Computed values

Within PBEsol ΔSCF on HSE06 geometries, a Si atom (bonded to 4 O at 1.60 to 1.67 Å; 4.3 Å from the defect's centre; 1.1 Å into the amorphous SiO2 from the interface) at an O vacancy with added N (charge +3; spin moment 2 μB; 0.2 Å into the amorphous InGaZnO4 from the interface) in a stack of amorphous SiO2 film on amorphous InGaZnO4 (remark: atoms' shifts narrowly missed their lab check; one small model of the interface; the mean of any spin-split line; includes a wider rearrangement of the stack; atoms move off their sites; the frozen core made Si's shifts 12% too large in test molecules) is found to have a ΔBE (Si 2p, same atom, with defect minus without) of 1.34 eV.
Within RPBE + Boltzmann transport with electron-phonon scattering, L12 TiPt3 (Pm-3m) (remark: the same calculation in r2SCAN missed its lab check on Hall coefficients for a constant mean free path) is found to have a normal Hall coefficient at 295 K (low field, negative for n-type conduction) of 30.5 ×10⁻¹⁰ m³/C and a phonon-limited μH(295 K) of 210 cm²/Vs.
Within r2SCAN-D4//ωB97X-D3(BJ), the gas-phase dissociative electron attachment e⁻ + ZrCl(OMe)2 → Zr(OMe)2 + Cl⁻ (remark: not checked against measurements; a ground state's spin is unsure) is found to have a thermochemical onset at 0 K of 1.96 eV.
the gas-phase H-loss channel [GeH(CF3)]⁺ → [Ge(CF3)]⁺ (isomerized) + H was studied in ωB97M-V//ωB97X-D3(BJ) (remark: not checked against measurements), where its ΔE_diss(0 K) equals 0.66 eV.
the gas-phase ion-pair formation e⁻ + Si(OMe)3(OiPr) → Si(OMe)3⁻ + OiPr⁺ (rearranged) + e⁻ was studied in r2SCAN-D4//ωB97X-D3(BJ) (remark: not checked against measurements), where its thermochemical onset at 0 K equals 9.52 eV.
Within r2SCAN+rVV10, Ir_5 on β-Si3N4(10-10) (4.5 NH2 nm⁻² and 4.5 NH nm⁻²) (lowest in energy among the heaped or upright isomers) (remark: may include a change of the surface itself) is found to have a shortest Ir-Ir distance in the cluster of 2.33 Å, a nearest-neighbour distance to surface N of 2.16 Å, a net atomic charge summed over the cluster, Bader method of -0.41 e, a net spin magnetisation of the cluster by Hirshfeld partitioning of 4.7 Bohr magnetons and a cluster–substrate binding energy excluding the relaxation of the detached cluster (positive = bound) of 5.59 eV.
Within HISS + one-dimensional multiphonon theory with HSE06 coupling, an Au interstitial defect (Au(i)) in α-Al2O3 (net magnetization 1 μB (q = 0), 0 μB (q = -1)) (remark: one charge is never the lowest (negative U); one vibration describes it poorly; depends on where the coupling is taken; such values missed their lab check badly, and real capture can be far faster) is found to have a σn (direct multiphonon, 300 K, q = 0) of 1.9e-19 cm².
Sn on Co's site in CoSi2 (Fm-3m) was studied in optB86b-vdW on r2SCAN geometries (remark: not checked against measurements), where its E_sol(Sn), μ_Sn = E_bulk(Sn), μ_Co = E_bulk(Co) equals 3.99 eV.
Within LAK on r2SCAN geometries, an O atom (bonded to 1 In, 1 Ga and 2 Zn; 2.54 Å from the defect) at an O vacancy holding one H (charge -1; as H on metal; the missing O was bonded to 1 Ga and 3 Zn; nearest metals Ga at 1.6 Å, Zn at 1.6 Å, Ga at 2.0 Å, Ga at 3.2 Å and Ga at 3.3 Å) in amorphous 1:3:2 indium-gallium-zinc oxide (remark: such values missed their lab check; a learned potential made the glass; it may ionize in a larger cell; metals trap two of the electrons, and in HSE06 such forms are almost never as stable as charge +1; the sign means little, as η is near 1) is found to have a C_Q (e²qQ/h) of ¹⁷O of -3.20 MHz.
Within RPBE on rescaled rev-vdW-DF2 geometries, Cu in place of one Al atom 4.9 Å below the Al/Sc-terminated Al3Sc(111) surface (remark: the same calculation in rev-vdW-DF2 missed its lab check on pure metals) is found to have a substitutional energy of Cu at the Al site (μ_Cu and μ_Al from the pure solids) of 0.25 eV.
Ruddlesden-Popper Sr3Ti2O7 with 2 Zr for Ti in 2 formula units (lowest arrangement found, stress-free, space group P21/m, the ideal Ruddlesden-Popper cell's axes a ≤ b) was studied in r2SCAN+rVV10 (remark: not checked against measurements; functionals disagree on whether it's polar; its symmetry isn't settled; includes local shifts around the defects), where its ionic contribution to the polarization based on formal charges equals 0.0 μC/cm².
An O atom (bonded to 3 Ga at 1.82 to 1.95 Å) (the higher in coupling of 2 such) in amorphous Ga2O3 (defect-free, quenched sample 2) was studied in r²SCAN (remark: such values missed their lab check; a learned potential made the glass), where its C_Q (e²qQ/h) of ¹⁷O equals 5.81 MHz and its asymmetry ηQ of the quadrupole coupling tensor equals 0.31.